HSE06 ΔSCF on r2SCAN+rVV10 geometries predicts that an N atom (in H5N2Si; bonded to 2 H and N) of the adsorbed product of the step N-SiH2Cl* + N2H4 → N-SiH2(NHNH2)* + HCl (earlier: SiH2Cl2 binds at N-H and loses Cl as HCl) on β-Si3N4(0001) surface with 6.0 NH2 and 6.0 NH groups per nm² (coverage 0.67 per nm²) (remark: its lab check passed, but had no case like this; the product may have lower forms) has a N 1s core ionization energy (relative to the vacuum level of the surface with no adsorbate, calibrated using one experimental peak) of 404.20 eV and a N 1s core-level shift with respect to the substrate line of 3.76 eV.

HSE06 ΔSCF on r2SCAN+rVV10 geometries gives an N atom (bonded to 2 C and Si, and to Hf of the surface) of intact adsorbed SiH3(NMe2) on surface-hydroxylated m-HfO2(-111) (2.3 OH_t and 2.3 OH_br per nm²) (coverage 0.76 per nm²) (remark: its lab check passed, but had no case like this) a N 1s core ionization energy (relative to the vacuum level of the surface with no adsorbate, calibrated using one experimental peak) of 403.37 eV.